1. monoclinic hafnium(IV) oxide [P21/c], pair made of Nb incorporated on the Hf sublattice and S incorporated on the O sublattice, in its lowest form at each charge: HSE06 hybrid DFT (remark: the supercell may bias an open shell's anisotropy; not checked against measurements) change in defect formation energy at -1.5% volumetric strain under hydrostatic deformation, charge state 0 42 meV, change in defect formation energy at +1.5% volumetric strain under hydrostatic deformation, charge state 0 -69 meV, E_form(ε_biax = -2%) − E_form(ε_biax = 0), (001) plane, q = 0 509 meV, E_form(ε_biax = +2%) − E_form(ε_biax = 0), (001) plane, q = 0 -479 meV, formation energy change ΔE_form of the defect in charge state 0 (uniaxial stress ∥ [100], -1% strain) 11 meV, formation energy change ΔE_form of the defect in charge state 0 (uniaxial stress ∥ [100], +1% strain) -19 meV
2. adsorbate-free rutile-type SnO2(110), ordered monolayer of the sulfonic acid C8H18O3S (R-SO3H → RSO3* + H*, R = octyl, H* on a surface anion), 2.33 molecules per nm², 1 per cell: optB88-vdW on rev-vdW-DF2 geometries (remark: this kind of calculation missed its lab check; sensitive to the slab's thickness; such changes were mostly too negative) work function change upon coating (vacuum level shift, no band bending) -1.21 eV
3. CH4 adsorbed on Al-terminated D023-ZrAl3(110): rev-vdW-DF2 d(C–H) in the adsorbate 1.10 Å
4. reaction Ti(CH3)2Cp2(g) + 18 SiH2Cl2(g) → TiSi2(s) + 16 SiCl2(g) + 12 CH4(g) + 4 HCl(g): CCSD(T) with measured sublimation enthalpies and rev-vdW-DF2's formation energy of the solid ΔH_298K for the reaction 15.81 eV